According to r2SCAN with semicore states, a Ga atom (bonded to 4 O at 1.83 to 1.93 Å) (the higher in coupling of 2 such) in amorphous form of InGaZnO₄ (defect-free, melt-quenched sample 3) (remark: such values missed their lab check; a learned potential made the glass) has a quadrupole coupling C_Q of ⁷¹Ga of 17.8 MHz.